Computed values

Q: What does r2SCAN meta-GGA give for FeSiB [#12]?
A: The principal plasma energy ratio ħω_p,mid/ħω_p,max is 0.48, the flat-surface solar absorptance is 52 %, the visible light transmittance of a film 10 nm thick is 19 %, the −ε1/ε2 at 300 nm is 0.00, the optical reflectance for 300 nm light is 46 % and the polarization contrast in reflectance at 300 nm is 10 points.

Task: estimate the r2SCAN meta-GGA result for a (001)-oriented Sr3ZnIn surface [#11].
Answer: WF 2.49 eV

Task: estimate the ensemble Monte Carlo (on r²SCAN's valleys corrected by HSE06, with an input set by hand) result for ZnSc2O4 [Fd-3m] (bands: hse06, direction: fastest, kelvin: 300, field: 300, length: 50, height: 0.01) (remark: with an input chosen by hand).
Answer: peak electron drift velocity 0.92 10⁷ cm/s, field required for 90% of maximum electron velocity 1600 kV/cm, electron drift velocity vd at E = 300 kV/cm 0.53 10⁷ cm/s, average electron energy at 300 kV/cm 0.063 eV, average electron velocity over the first 50 nm at 300 kV/cm 0.51 10⁷ cm/s and electron mobility parallel to the electric field (Monte Carlo) 51 cm²/(V s)

Task: estimate the r²SCAN+rVV10 result for Ga2GeTe [#122].
Answer: atomic volume 26.1 Å³/atom